optB86b-vdW predicts that N6 Nb2 Ti1 Zr3 (space group C2/m, monoclinic) has a volume of 11.2 Å³/atom.
OFR2 predicts that I6 Ir1 Li1 Rb2 (space group P-3m1, trigonal) (pressure: 4 GPa) has a volume of 30.6 Å³/atom.